Simulation summary

DFT-HSE06 run on monoclinic HfO2, S substituting for O, on the O site with 3 Hf neighbours at a mean 2.08 Å, net spin 0 μB at charge +6 and 1 μB at charge +5, in a metastable form at charge +5 (remark: it has rearranged away from the named sites; the same atoms are lower as another defect; one charge is never the lowest (negative U); an unsure charge correction; the carrier changes its orbital on the way; the host also self-traps holes; such barriers missed their lab check, and real ones can be far lower) finished: classical capture barrier from the configuration-coordinate curves (hole capture at charge +5) = 0.00 eV, Marcus capture barrier (hole capture at charge +5) = 0.06 eV
DFT-HSE06 run on beta-Si3N4 in P63/m, Ge on N's site, on the N site with 3 Si neighbours at a mean 1.74 Å, net spin 0 μB at charge +3 and 1 μB at charge +2, in a metastable form at charge +2 (remark: it has rearranged away from the named sites; one charge is never the lowest (negative U); such barriers missed their lab check, and real ones can be far lower) finished: classical capture barrier from the configuration-coordinate curves (hole capture at charge +2) = 0.00 eV, Marcus capture barrier (hole capture at charge +2) = 0.00 eV
HISS run on diamond cubic Si in #227, As–vacancy pair, net spin 1 μB at charge 0 and 0 μB at charge -1 (remark: the spin is unsure; such barriers missed their lab check, and real ones can be far lower) finished: classical capture barrier from the configuration-coordinate curves (electron capture at charge 0) = 0.00 eV, Marcus capture barrier (electron capture at charge 0) = 0.00 eV
DFT-HSE06 run on alpha-quartz SiO2 in #154, interstitial Na, net spin 1 μB at charge 0 and 0 μB at charge -1, in a metastable form at charge 0 (remark: one charge is never the lowest (negative U); such barriers missed their lab check, and real ones can be far lower) finished: classical capture barrier from the configuration-coordinate curves (electron capture at charge 0) = 0.00 eV, Marcus capture barrier (electron capture at charge 0) = 0.00 eV, Marcus capture barrier (hole capture at charge -1) = 0.78 eV